{"formula": "niobium disulfide", "sg": "P4₂/mnm, No. 136", "xc": "PBEsol+DMFT", "maximum long-time d-shell magnetic moment in the paramagnetic phase [Bohr magnetons]": 0.176, "maximum equal-time d-shell moment [Bohr magnetons]": 1.678, "m*/m_band": 1.143}